First-principles data

Crystal & Space group & lab value & Functional & Result \\
\hline
ZrRhIr2PdAu & C2/m & - & r2SCAN & ρ_calc 15.59 g cm⁻³; energy above the lowest-energy combination of other phases 51 meV atom⁻¹; cohesive energy 6.00 eV atom⁻¹; N(EF) 0.62 per eV per atom \\
RbCu2TaS4 & C2/m & - & r2SCAN & ρ_calc 5.02 g cm⁻³; energy above the lowest-energy combination of other phases 96 meV atom⁻¹; cohesive energy 4.47 eV atom⁻¹; N(EF) 0.17 per eV per atom \\
Hf16Zr8Ge7RuO64 & P-42m & - & r2SCAN & ρ_calc 8.29 g cm⁻³; energy above the lowest-energy combination of other phases 31 meV atom⁻¹; cohesive energy 7.03 eV atom⁻¹ \\
β-gallium selenide & P63/mmc & density = 5.03 g/cm³ (hexagonal) & r2SCAN+D4 & ρ_calc 5.00 g cm⁻³; energy above the lowest-energy combination of other phases -92 meV atom⁻¹ \\
PdHf8Sb4Te8 & R-3m & - & r2SCAN & ρ_calc 8.85 g cm⁻³; energy above the lowest-energy combination of other phases 124 meV atom⁻¹; cohesive energy 4.70 eV atom⁻¹; N(EF) 0.36 per eV per atom \\
Ba2ZrTeO6 & R3m & - & r2SCAN & ρ_calc 6.27 g cm⁻³; cohesive energy 5.60 eV atom⁻¹ \\
CuO2 & Pnnm & - & r2SCAN+U+rVV10 & ρ_calc 5.45 g cm⁻³; energy above the lowest-energy combination of other phases 158 meV atom⁻¹ \\
Ba2SrTi2O7 & I4/mmm & - & r2SCAN & ρ_calc 5.69 g cm⁻³; energy above the lowest-energy combination of other phases 10 meV atom⁻¹; cohesive energy 6.27 eV atom⁻¹ \\
Ti3VO6 & R3 & - & r2SCAN & ρ_calc 4.68 g cm⁻³; cohesive energy 6.65 eV atom⁻¹; N(EF) 0.185 per eV per atom \\
MgMoB4 & Pbam & - & r2SCAN & ρ_calc 4.66 g cm⁻³; energy above the lowest-energy combination of other phases 147 meV atom⁻¹; cohesive energy 5.56 eV atom⁻¹; N(EF) 0.06 per eV per atom \\
Hg2CdTe3 & Cc & - & r2SCAN+rVV10 & ρ_calc 7.15 g cm⁻³; energy above the lowest-energy combination of other phases 4 meV atom⁻¹; cohesive energy 2.00 eV atom⁻¹ \\
MgNi4Sn & F-43m & - & r2SCAN & ρ_calc 7.98 g cm⁻³; energy above the lowest-energy combination of other phases 61 meV atom⁻¹; cohesive energy 4.04 eV atom⁻¹; N(EF) 1.00 per eV per atom \\
LaIr2B2 & Fddd & - & r2SCAN & ρ_calc 11.80 g cm⁻³; energy above the lowest-energy combination of other phases -63 meV atom⁻¹; cohesive energy 6.96 eV atom⁻¹; N(EF) 0.41 per eV per atom \\
ZnMnN2 & P1 & - & r2SCAN & ρ_calc 5.51 g cm⁻³; energy above the lowest-energy combination of other phases 83 meV atom⁻¹; cohesive energy 3.79 eV atom⁻¹; N(EF) 0.14 per eV per atom \\
W4Si8N16F & P63/mmc & - & r2SCAN & ρ_calc 6.50 g cm⁻³; energy above the lowest-energy combination of other phases 67 meV atom⁻¹; cohesive energy 6.17 eV atom⁻¹; N(EF) 0.10 per eV per atom \\
Zn2Be3Si5N10 & Pc & - & r2SCAN & ρ_calc 3.99 g cm⁻³; energy above the lowest-energy combination of other phases 34 meV atom⁻¹; cohesive energy 5.47 eV atom⁻¹ \\
FeCo47Si23B & Pm & - & r2SCAN & ρ_calc 7.71 g cm⁻³; energy above the lowest-energy combination of other phases 30 meV atom⁻¹; cohesive energy 5.02 eV atom⁻¹; N(EF) 0.45 per eV per atom \\
Rb4NaCuO3 & C2/m & - & r2SCAN+rVV10 & ρ_calc 3.66 g cm⁻³; energy above the lowest-energy combination of other phases 63 meV atom⁻¹; cohesive energy 3.05 eV atom⁻¹ \\
Li2NiAl & F-43m & - & r2SCAN & ρ_calc 3.25 g cm⁻³; energy above the lowest-energy combination of other phases 145 meV atom⁻¹; cohesive energy 3.04 eV atom⁻¹; N(EF) 0.43 per eV per atom \\
Ni17Rh2O20 & P-1 & - & r2SCAN+U & ρ_calc 6.86 g cm⁻³; energy above the lowest-energy combination of other phases 39 meV atom⁻¹ \\
Sn2TeBr2 & R-3m & - & rev-vdW-DF2 & ρ_calc 5.21 g cm⁻³; energy above the lowest-energy combination of other phases 36 meV atom⁻¹ \\
SrLu2S4 & Pnma & density = 5.84 g/cm³ (CaFe2O4 type, X-ray density) & r2SCAN+rVV10 & ρ_calc 5.80 g cm⁻³; energy above the lowest-energy combination of other phases -59 meV atom⁻¹; cohesive energy 5.79 eV atom⁻¹ \\
TaNb2Sb & P4/nmm & - & r2SCAN+rVV10 & ρ_calc 10.41 g cm⁻³; cohesive energy 6.29 eV atom⁻¹; N(EF) 0.707 per eV per atom \\
Bi4Au2O9 & P-421c & - & r2SCAN & ρ_calc 9.85 g cm⁻³; energy above the lowest-energy combination of other phases 14 meV atom⁻¹; cohesive energy 3.71 eV atom⁻¹ \\